First-principles data

According to r²SCAN + one-dimensional multiphonon theory with HSE06 coupling, a S_Si center in 4H-SiC in P6_3mc (at the k site of Si, total magnetic moment 1 μ_B for q = +1 and 0 μ_B for q = 0) (remark: the same atoms are lower as another defect; other routes probably dominate; such values missed their lab check badly, and real capture can be far faster) has a direct nonradiative multiphonon electron capture cross section at T = 300 K, initial charge state +1 of 7.7e-16 cm² and a direct MPE hole capture cross section at 300 K (initial charge 0) of 2.7e-22 cm². According to HISS + one-dimensional multiphonon theory with HSE06 coupling, the (H_i + As_N) complex in hexagonal GaN (total magnetic moment 1 μB for q = 0 and 0 μB for q = -1, metastable configuration at q = 0) (remark: one charge is never the lowest (negative U); such values missed their lab check badly, and real capture can be far faster) has a direct nonradiative multiphonon electron capture cross section at T = 300 K, initial charge state 0 of 4.7e-16 cm². According to r²SCAN + one-dimensional multiphonon theory with HSE06 coupling, an Os_Zr center in monoclinic ZrO2 (total magnetic moment 1 μB for q = -3 and 0 μB for q = -4, metastable configuration at q = -3) (remark: one charge is never the lowest (negative U); the repulsion is overstated; such values missed their lab check badly, and real capture can be far faster) has a direct nonradiative multiphonon electron capture cross section at T = 300 K, initial charge state -3 of 5.3e-20 cm². At the r²SCAN + one-dimensional multiphonon theory with HSE06 coupling level, Y on Al's site next to a vacancy of Al in wurtzite AlN in P63mc (net spin 3 μB at charge 0 and 2 μB at charge -1) (remark: the spin is unsure; other routes probably dominate; depends on where the coupling is taken; such values missed their lab check badly, and real capture can be far faster) shows a direct MPE hole capture cross section at 300 K (initial charge -1) of 2.6e-16 cm². According to r²SCAN + one-dimensional multiphonon theory with HSE06 coupling, an O_N center in B1 N1 in F-43m (M_tot = 0 μ_B at q = +1, M_tot = 1 μ_B at q = 0) (remark: one charge is never the lowest (negative U); the carrier changes its orbital on the way; from an extrapolated curve; near or past the s-wave limit, so it only shows fast capture; such values missed their lab check badly, and real capture can be far faster) has a direct nonradiative multiphonon electron capture cross section at T = 300 K, initial charge state +1 of 4.3e-14 cm². According to HSE06 + one-dimensional multiphonon theory, Ir on Ga's site in InGaZnO4 in P2/m (with its cations ordered, net spin 0 μB at charge +2 and 1 μB at charge +1) (remark: such values missed their lab check badly, and real capture can be far faster) has a direct MPE hole capture cross section at 300 K (initial charge +1) of 1.1e-18 cm², a direct MPE hole capture cross section at 150 K (initial charge +1) of 1.2e-19 cm², a direct MPE hole capture cross section at 450 K (initial charge +1) of 3e-18 cm², a nonradiative hole capture coefficient at 300 K, direct multiphonon emission, for a centre initially in charge state +1 of 9.2e-12 cm³/s and an activation energy of the hole capture cross section near 300 K for charge state +1 of 0.07 eV. At the HISS + one-dimensional multiphonon theory with HSE06 coupling level, P on Si's site in alpha-quartz SiO2 in P3221 (net spin 0 μB at charge +1 and 1 μB at charge 0) (remark: one charge is never the lowest (negative U); the carrier changes its orbital on the way; from an extrapolated curve; other routes probably dominate; such values missed their lab check badly, and real capture can be far faster) shows a direct nonradiative multiphonon electron capture cross section at T = 300 K, initial charge state +1 of 1.1e-19 cm². According to HSE06 + one-dimensional multiphonon theory, an Au_Hf center in monoclinic HfO2 in P2_1/c (M_tot = 0 μ_B at q = -1, M_tot = 1 μ_B at q = -2) (remark: other routes probably dominate; depends on where the coupling is taken; such values missed their lab check badly, and real capture can be far faster) has a direct nonradiative multiphonon electron capture cross section at T = 300 K, initial charge state -1 of 1.8e-20 cm², a direct nonradiative multiphonon electron capture cross section at T = 150 K, initial charge state -1 of 2e-21 cm², a direct nonradiative multiphonon electron capture cross section at T = 450 K, initial charge state -1 of 7.3e-20 cm², a nonradiative electron capture coefficient at 300 K, direct multiphonon emission, for a center initially in charge state -1 of 1.7e-13 cm³/s and an apparent activation energy for thermally activated electron capture, from σ_n(T) near 300 K, capture at charge -1 of 0.09 eV. According to DD-r²SCAN + one-dimensional multiphonon theory with HSE06 coupling, Se on Si's site in zinc-blende SiGe in F-43m (an ordered alloy, net spin 1 μB at charge +1 and 0 μB at charge 0) (remark: from an extrapolated curve; other routes probably dominate; such values missed their lab check badly, and real capture can be far faster) has a direct nonradiative multiphonon electron capture cross section at T = 300 K, initial charge state +1 of 9.6e-21 cm². At the HISS + one-dimensional multiphonon theory with HSE06 coupling level, Be on Si's site in diamond cubic Si in Fd-3m (net spin 1 μB at charge -1 and 0 μB at charge -2) (remark: from an extrapolated curve; other routes probably dominate; such values missed their lab check badly, and real capture can be far faster) shows a direct MPE hole capture cross section at 300 K (initial charge -2) of 2.3e-15 cm². According to r²SCAN + one-dimensional multiphonon theory with HSE06 coupling, a N_O center in monoclinic Ga2O3 (O site surrounded by 3 Ga atoms averaging 1.91 Å away, m_tot(q = +2) = 1 μB, m_tot(q = +1) = 0 μB, q = +1 not in its ground-state configuration) (remark: the host also self-traps holes; from an extrapolated curve; the repulsion is overstated; such values missed their lab check badly, and real capture can be far faster) has a direct MPE hole capture cross section at 300 K (initial charge +1) of 1.3e-20 cm². At the HSE06 + one-dimensional multiphonon theory level, a V_In center in bixbyite In2O3 (In site surrounded by 6 O atoms averaging 2.18 Å away, m_tot(q = -2) = 1 μB, m_tot(q = -3) = 0 μB, q = -2 not in its ground-state configuration) (remark: one charge is never the lowest (negative U); the carrier changes its orbital on the way; the host also self-traps holes; from an extrapolated curve; other routes probably dominate; such values missed their lab check badly, and real capture can be far faster) shows a direct MPE hole capture cross section at 300 K (initial charge -3) of 6.1e-15 cm², a direct MPE hole capture cross section at 150 K (initial charge -3) of 3.7e-15 cm², a direct MPE hole capture cross section at 450 K (initial charge -3) of 1.1e-14 cm², a nonradiative hole capture coefficient at 300 K, direct multiphonon emission, for a centre initially in charge state -3 of 3.2e-08 cm³/s and an activation energy of the hole capture cross section near 300 K for charge state -3 of 0.03 eV. According to HISS + one-dimensional multiphonon theory with HSE06 coupling, a Ca_Al center in α-Al2O3 in R-3c (M_tot = 1 μ_B at q = 0, M_tot = 0 μ_B at q = -1) (remark: the carrier changes its orbital on the way; from an extrapolated curve; near or past the s-wave limit, so it only shows fast capture; such values missed their lab check badly, and real capture can be far faster) has a direct MPE hole capture cross section at 300 K (initial charge -1) of 1.3e-13 cm². At the DD-r²SCAN + one-dimensional multiphonon theory with HSE06 coupling level, Ge on Si's site next to a vacancy of N in β-Si3N4 in P63/m (on the N site with 3 Si neighbours at a mean 1.73 Å, net spin 0 μB at charge +1 and 1 μB at charge 0, in a metastable form at charge +1) (remark: from an extrapolated curve; other routes probably dominate; depends on where the coupling is taken; such values missed their lab check badly, and real capture can be far faster) shows a direct nonradiative multiphonon electron capture cross section at T = 300 K, initial charge state +1 of 1.2e-24 cm². According to DD-r²SCAN + one-dimensional multiphonon theory with HSE06 coupling, an Y_Hf center in Hf1 O4 Zr1 in Pc (total magnetic moment 2 μB for q = +1 and 1 μB for q = 0, metastable configuration at q = 0) (remark: the same atoms are lower as another defect; the host also self-traps holes; from an extrapolated curve; near or past the s-wave limit, so it only shows fast capture; such values missed their lab check badly, and real capture can be far faster) has a direct MPE hole capture cross section at 300 K (initial charge 0) of 4e-14 cm². According to r²SCAN + one-dimensional multiphonon theory with HSE06 coupling, a V_Ga center in ZB GaAs (M_tot = 1 μ_B at q = -2, M_tot = 0 μ_B at q = -3) (remark: from an extrapolated curve; other routes probably dominate; such values missed their lab check badly, and real capture can be far faster) has a direct MPE hole capture cross section at 300 K (initial charge -3) of 8.8e-21 cm². According to DD-r²SCAN + one-dimensional multiphonon theory with HSE06 coupling, a V_C center in diamond (C) (M_tot = 1 μ_B at q = +1, M_tot = 0 μ_B at q = 0) (remark: the spin is unsure; may be a broken-symmetry spin state; other routes probably dominate; such values missed their lab check badly, and real capture can be far faster) has a direct MPE hole capture cross section at 300 K (initial charge 0) of 6.1e-18 cm². According to HSE06 + one-dimensional multiphonon theory, an Au_Ge center in Ge-I (M_tot = 1 μ_B at q = 0, M_tot = 0 μ_B at q = -1) (remark: the spin is unsure; from an extrapolated curve; other routes probably dominate; such values missed their lab check badly, and real capture can be far faster) has a direct nonradiative multiphonon electron capture cross section at T = 300 K, initial charge state 0 of 9.6e-22 cm², a direct nonradiative multiphonon electron capture cross section at T = 450 K, initial charge state 0 of 3.6e-20 cm², a nonradiative electron capture coefficient at 300 K, direct multiphonon emission, for a center initially in charge state 0 of 2.4e-14 cm³/s and an apparent activation energy for thermally activated electron capture, from σ_n(T) near 300 K, capture at charge 0 of 0.27 eV.